{"compound": "orthorhombic Cs2Pt3S2Se2", "space_group": "Fmm2", "system": "uniaxial [100] strain of +3%", "method": "SevenNet-l3i5 (machine-learned potential)", "energy relative to the unstrained cell [meV/atom]": 2.404, "uniaxial stress, positive in tension [GPa]": 0.893}
{"compound": "cubic Ag6Mo", "space_group": "Fm-3m", "system": "uniaxial [111] strain of -1.5%", "method": "EAM (force field)", "energy relative to the unstrained cell [meV/atom]": 1.702, "uniaxial stress, positive in tension [GPa]": -1.924}
{"compound": "tetragonal ordered Hf0.5Zr0.5O2", "space_group": "I4_1/a", "system": "+4.5% (001) biaxial strain", "method": "SevenNet-l3i5 (machine-learned potential)", "energy relative to the unstrained cell [meV/atom]": 68.18, "mean in-plane stress, positive in tension [GPa]": 15.26}
{"compound": "trigonal O3Pr2", "space_group": "P-3m1", "system": "uniaxial [1-100] strain of -1.5%", "method": "SevenNet-0 (machine-learned potential)", "energy relative to the unstrained cell [meV/atom]": 0.832, "uniaxial stress, positive in tension [GPa]": -1.175}
{"compound": "CuPt-ordered Ga0.5Al0.5As", "space_group": "R3m", "system": "+1% (0001) biaxial strain", "method": "PBE+D3(BJ)", "energy relative to the unstrained cell [meV/atom]": 2.202, "mean in-plane stress, positive in tension [GPa]": 1.516}
{"compound": "BaSr2Ti3O9", "space_group": "P-3m1", "system": "+0.5% biaxial strain in the (0001) plane", "method": "r²SCAN", "energy relative to the unstrained cell [meV/atom]": 0.611, "mean in-plane stress, positive in tension [GPa]": 1.927}
{"compound": "monoclinic Pb3S5SeSn3", "space_group": "Cm", "system": "-4.5% biaxial strain parallel to (001), zero out-of-plane strain", "method": "PET-OMat-S (machine-learned potential)", "remark": "doubtful: the cells may differ in a second way, such as a distortion that only some of them made, so their differences needn't come from the stated change", "energy relative to the unstrained cell [meV/atom]": 45.80}
{"compound": "hexagonal ordered Sn0.25Ge0.75", "space_group": "P6_3mc", "system": "+1% (0001) biaxial strain", "method": "r²SCAN", "energy relative to the unstrained cell [meV/atom]": 2.027, "mean in-plane stress, positive in tension [GPa]": 1.291}